Crystal & Case & Method & Remark & Result \\
\hline
amorphous SiO2 with 4.1 OH per nm² & reaction O-H* + Ru(dmbd)(CO)3 → O-Ru(CO)3(dmbd·H)* (Ru(dmbd)(CO)3 = tricarbonyl(2,3-dimethylbutadiene)ruthenium) at a full inhibitor layer of trimethoxy(propyl)silane (bound by Si(nPr)(OMe)3 + H* → SiC5H13O2* + CH4O; 2.8 per nm²), less one molecule per cell,, 1.45 nm² cell, gas at 10 Pa & transition-state theory on optB88-vdW//r2SCAN+rVV10 & not checked against measurements; an unconfirmed saddle; one patch of a glass that a learned potential made; the product can fall back, so it assumes a further step that takes 1 s; the slab has a lower form; with estimated vibrations & log10 of the net turnover frequency in s⁻¹ at 150 °C, neglecting competing reactions -16.5; log10 of the net turnover frequency in s⁻¹ at 250 °C, neglecting competing reactions -16.5; log10 of the net turnover frequency in s⁻¹ at 350 °C, neglecting competing reactions -16.5 \\
a-Si$_{3}$N$_{4}$ slab terminated by NH$_{2}$ (4.3 nm⁻²) and NH (4.3 nm⁻²) & reaction Ru(dmbd)(CO)3 → RuC9H10O3(NH2)* (in which the surface's Si-N bond parts, with what it took from the surface in brackets; Ru(dmbd)(CO)3 = tricarbonyl(2,3-dimethylbutadiene)ruthenium) at a full inhibitor layer of acetic acid (bound by AcOH + NH2* → C2H3O2* + NH3; 4.3 per nm²), less one molecule per cell,, 1.16 nm² surface unit cell, gas-phase pressure of 10 Pa & transition-state theory on ωB97M-V//r2SCAN+rVV10 & not checked against measurements; an unconfirmed saddle; its edge-sharing tetrahedra may be unusually reactive; one patch of a glass that a learned potential made; the slab has a lower form; with estimated vibrations & log10 of the net turnover frequency in s⁻¹ at 150 °C, neglecting competing reactions -15.4; log10 of the net turnover frequency in s⁻¹ at 250 °C, neglecting competing reactions -13.1; log10 of the net turnover frequency in s⁻¹ at 350 °C, neglecting competing reactions -12.2 \\
TiN (100), bare & reaction SiPh(OMe)3 → C9H13O3Si* + H* (by C-H scission, with the H going to the surface's N; SiPh(OMe)3 = trimethoxy(phenyl)silane), 1.16 nm² surface unit cell, gas-phase pressure of 10 Pa & transition-state theory on rev-vdW-DF2//r2SCAN+rVV10 & this method missed its lab check on sticking probabilities; crowded by its periodic images; the product can fall back, so it assumes a further step that takes 1 s; with estimated vibrations & log10 of the net turnover frequency in s⁻¹ at 150 °C, neglecting competing reactions -11.1; log10 of the net turnover frequency in s⁻¹ at 250 °C, neglecting competing reactions -8.7; log10 of the net turnover frequency in s⁻¹ at 350 °C, neglecting competing reactions -9.5; log10 of the net turnover frequency in s⁻¹ at 450 °C, neglecting competing reactions -10.4 \\
bare W(110) slab & reaction [C5H7O2]* + HfCl4 → Cl* + [C5H7O2]HfCl3* at a full inhibitor layer of acetylacetone (enol) (bound by Hacac → C5H7O2* + ½ H2; 2.7 per nm²), 1.48 nm² surface unit cell, gas-phase pressure of 10 Pa & transition-state theory on optB88-vdW//r2SCAN+rVV10 & not checked against measurements; a higher saddle may lie on the way; an unconfirmed saddle; the product can fall back, so it assumes a further step that takes 1 s; with estimated vibrations & log10 of the net turnover frequency in s⁻¹ at 150 °C, neglecting competing reactions -14.4; log10 of the net turnover frequency in s⁻¹ at 250 °C, neglecting competing reactions -14.4; log10 of the net turnover frequency in s⁻¹ at 350 °C, neglecting competing reactions -14.3 \\
a-Al$_{2}$O$_{3}$ slab with 7.2 surface OH per nm² & reaction Hacac → acac* + H* (by O-H scission; Hacac = acetylacetone (enol)), 1.11 nm² surface unit cell, gas-phase pressure of 10 Pa & transition-state theory on r2SCAN+rVV10 & this method missed its lab check on sticking probabilities; a lower path may exist; one patch of a glass that a learned potential made; the product can fall back, so it assumes a further step that takes 1 s; the slab has a lower form; with estimated vibrations & log10 of the net turnover frequency in s⁻¹ at 150 °C, neglecting competing reactions -3.5; log10 of the net turnover frequency in s⁻¹ at 250 °C, neglecting competing reactions -4.6; log10 of the net turnover frequency in s⁻¹ at 350 °C, neglecting competing reactions -6.2; log10 of the net turnover frequency in s⁻¹ at 450 °C, neglecting competing reactions -7.4 \\
bare Ru(0001) & reaction HfCl4 → HfCl3* + Cl* at a full inhibitor layer of (dimethylamino)trimethylsilane (bound by SiMe3(NMe2) → SiC5H14N* + ½ H2; 1.9 per nm²), 1.57 nm² cell, gas at 10 Pa & transition-state theory on r2SCAN+rVV10 & not checked against measurements; from a constrained structure, not a true saddle; the inhibitors move aside, over an unknown barrier; the top may be a constrained point on the way into the layer; with estimated vibrations & log10 of the net turnover frequency in s⁻¹ at 150 °C, neglecting competing reactions -1.9; log10 of the net turnover frequency in s⁻¹ at 250 °C, neglecting competing reactions -1.5; log10 of the net turnover frequency in s⁻¹ at 350 °C, neglecting competing reactions -1.2 \\
amorphous HfO2 with 6.7 OH per nm² & reaction OH* + ethanedithiol → C2H5S2* + H2O (ethanedithiol = 1,2-ethanedithiol), 1.19 nm² cell, gas at 10 Pa & transition-state theory on ωB97M-V//r2SCAN+rVV10 & r2SCAN+rVV10 missed its lab check on sticking probabilities; a lower path may exist; one patch of a glass that a learned potential made; the product isn't quite the equation's & log10 of the net turnover frequency in s⁻¹ at 150 °C, neglecting competing reactions 3.7; log10 of the net turnover frequency in s⁻¹ at 250 °C, neglecting competing reactions 3.3; log10 of the net turnover frequency in s⁻¹ at 350 °C, neglecting competing reactions 2.7; log10 of the net turnover frequency in s⁻¹ at 450 °C, neglecting competing reactions 2.3 \\
bare Cu(111) slab & reaction CH3S* → CH3* + S* at a full inhibitor layer of methanethiol (bound by MeSH → CH3S* + ½ H2; 6.1 per nm²), surface cell area 1.48 nm² & transition-state theory on optB88-vdW//r2SCAN+rVV10 & r2SCAN+rVV10 missed its lab check on layers' densities and losses; other bonds change too; the product can fall back, so it assumes a further step that takes 1 s; the products may lie far above their lowest places & log10 of the net turnover frequency in s⁻¹ at 150 °C, neglecting competing reactions -7.5; log10 of the net turnover frequency in s⁻¹ at 250 °C, neglecting competing reactions -6.1; log10 of the net turnover frequency in s⁻¹ at 350 °C, neglecting competing reactions -5.1; log10 of the net turnover frequency in s⁻¹ at 450 °C, neglecting competing reactions -4.4 \\